r²SCAN+rVV10 run on Nb₂AlB₆ (space group P6/mmm) finished: plasma frequency for light polarized along a = 6.01 eV, Drude plasma frequency for E ∥ b = 6.01 eV, ωp,c = 4.97 eV, maximum directional plasma frequency ωp,max = 6.01 eV
r²SCAN+rVV10 run on K₃Hg₄F₁₂ (space group Im3̄) finished: plasma frequency for light polarized along a = 1.89 eV, Drude plasma frequency for E ∥ b = 1.89 eV, ωp,c = 1.89 eV, maximum directional plasma frequency ωp,max = 1.89 eV